Calculated properties

| crystal | system | method | shortest Ag-Cu distance from the solute [Å] | shortest Ag-Al distance from the solute [Å] | Bader charge of the Ag solute [e] | Voronoi volume of the Ag solute [Å³] |
|---|---|---|---|---|---|---|
| Ag_Cu at the (211) twin boundary in θ-CuAl<sub>2</sub> | lowest-energy site, one solute atom per 0.74 nm² | r2SCAN | 2.46 | 2.62 | -1.51 | 14.0 |